DD-PBE0 predicts that interstitial H in amorphous InGaZnO4 (168-atom sample no. 3, Fermi level at the conduction band minimum, against ½H2) (remark: a learned potential made the glass; not checked against measurements; includes a lasting rearrangement of the glass) has a formation energy at the most stable site (charge -1, as a hydroxyl beside two trapped electrons) of -0.75 eV.